First-principles data

r2SCAN + Landauer transport gives the Cl-doped Σ11(332)[1-10] symmetric tilt grain boundary in bcc Mo (at interstitial sites, 4.3 atoms nm⁻² of solute) (remark: this method missed its lab check on pure metals' clean boundaries; may not be converged) a change in specific resistance relative to the clean grain boundary of 0.101 fΩ m², a Sharvin-corrected specific resistance of 1.02 fΩ m², a mean probability of electron backscattering at the interface of 55.0 % and an areal Landauer conductance of 0.5418 ×10¹⁵ S/m².